Simulation summary

| Formula | System | Theory | Remark | Binding energy E$_b$ of the ruthenium 3d5/2 level with respect to the Fermi energy after calibration to one experimental line [eV] | Ru 3d5/2 core-level shift with respect to the substrate line [eV] |
|---|---|---|---|---|---|
| bare Ru(0001) | surface Ru atom (bonded to H and 9 Ru; level with the adsorbate-free surface's top heavy atom; one of 2 alike) beside the adsorbed product of the step NH2* → NH* + H* (earlier: NH2 is adsorbed alone), coverage 0.99 per nm² | PBEsol ΔSCF on r²SCAN+rVV10 geometries | the product may have lower forms | 279.72 | -0.27 |